Simulation summary

HSE06-D3(BJ)//r²SCAN+rVV10 run on amorphous SiO2 surface with an OH density of 4.1 nm⁻², MoF6 adsorbed on a full inhibitor layer of (dimethylamino)trimethylsilane (bound by SiMe3(NMe2) + H* → SiC3H9* + C2H7N; 2.8 per nm²), lateral cell area: 1.45 nm² (remark: not checked against measurements; one patch of a glass that a learned potential made; the slab has a lower form) finished: molecular adsorption energy (negative if bound) = -0.37 eV
r²SCAN+rVV10 run on hydroxylated monoclinic ZrO2(-111), with 4.5 bridging OH per nm², tetrakis(dimethylamido)hafnium adsorbed on a full inhibitor layer of bis(dimethylamino)dimethylsilane (bound by SiMe2(NMe2)2 + H* → SiC4H12N* + C2H7N; 2.3 per nm²), less one molecule per cell,, 1.33 nm² cell (remark: not checked against measurements) finished: molecular adsorption energy (negative if bound) = -1.99 eV
rev-vdW-DF2//r²SCAN+rVV10 run on clean (100)-oriented TiN surface, MoOCl4 adsorbed on a full inhibitor layer of acetylacetone (enol) (bound by Hacac → C5H7O2* + ½ H2; 3.4 per nm²), lateral cell area: 1.78 nm² (remark: not checked against measurements; its electronic state is in doubt; the adsorbed precursor is ionized, so this holds only at about one per cell) finished: molecular adsorption energy (negative if bound) = -2.22 eV
r²SCAN+rVV10 run on clean Ru(0001), MoF6 adsorbed, lateral cell area: 1.01 nm² finished: molecular adsorption energy (negative if bound) = -2.33 eV
rev-vdW-DF2//r²SCAN+rVV10 run on clean W(110), MoCl5 adsorbed on a full inhibitor layer of N,N-dimethylaniline (bound by PhNMe2 → C8H10N* + ½ H2; 2.0 per nm²), less one molecule per cell,, lateral cell area: 1.48 nm² (remark: not checked against measurements) finished: molecular adsorption energy (negative if bound) = -6.26 eV
optB88-vdW//r²SCAN+rVV10 run on clean Mo(110), thiophene adsorbed, lateral cell area: 1.12 nm² (remark: not checked against measurements) finished: molecular adsorption energy (negative if bound) = -2.47 eV
ωB97M-V//r²SCAN+rVV10 run on amorphous Al2O3 with 7.2 OH per nm², tricarbonyl(cycloheptatriene)molybdenum adsorbed, 1.11 nm² cell (remark: not checked against measurements; one patch of a glass that a learned potential made; the slab has a lower form) finished: molecular adsorption energy (negative if bound) = -1.18 eV
rev-vdW-DF2//r²SCAN+rVV10 run on clean Pt(111), MoO2Cl2 adsorbed on a full inhibitor layer of acetylacetone (enol) (bound by Hacac → C5H7O2* + ½ H2; 2.4 per nm²), lateral cell area: 1.67 nm² (remark: not checked against measurements) finished: molecular adsorption energy (negative if bound) = -0.61 eV
HSE06-D3(BJ)//r²SCAN+rVV10 run on amorphous Si3N4 surface with 4.3 NH2 nm⁻² and 4.3 NH nm⁻², bis(ethylcyclopentadienyl)ruthenium adsorbed on a full inhibitor layer of hexafluoroacetylacetone (enol) (bound by Hhfac + NH2* → C5HO2F6* + NH3; 1.7 per nm²), less one molecule per cell,, lateral cell area: 1.16 nm² (remark: not checked against measurements; one patch of a glass that a learned potential made; the slab has a lower form) finished: molecular adsorption energy (negative if bound) = -1.27 eV
optB88-vdW//r²SCAN+rVV10 run on amorphous HfO2 surface with an OH density of 6.7 nm⁻², MoCl5 adsorbed on a full inhibitor layer of acetylacetone (enol) (bound by Hacac + OH* → C5H7O2* + H2O; 3.3 per nm²), less one molecule per cell,, lateral cell area: 1.19 nm² (remark: not checked against measurements; one patch of a glass that a learned potential made) finished: molecular adsorption energy (negative if bound) = -0.97 eV
HSE06-D3(BJ)//r²SCAN+rVV10 run on Si(100)-(2×1) with two H per dimer, one on each dimer atom, BCl3 adsorbed, lateral cell area: 1.18 nm² (remark: not checked against measurements) finished: molecular adsorption energy (negative if bound) = -0.36 eV
rev-vdW-DF2//r²SCAN+rVV10 run on bare Co(0001), MoO2Cl2 adsorbed on a full inhibitor layer of acetic acid (bound by AcOH → C2H3O2* + ½ H2; 6.8 per nm²), 1.47 nm² cell (remark: not checked against measurements; the adsorbed precursor is ionized, so this holds only at about one per cell) finished: molecular adsorption energy (negative if bound) = -0.60 eV